Computed values

MACE-MPA-0 (machine-learned potential) predicts that AuAgPb2 [Fm-3m, No. 225] has a volume per atom of 24.6 Å³ per atom.